Calculated properties

Calculations on In$_{2}$AlN$_{3}$ [P3m1, no. 156] (at 10 gigapascals) with HSE yield an average volume per atom of 13.0 Å3/atom.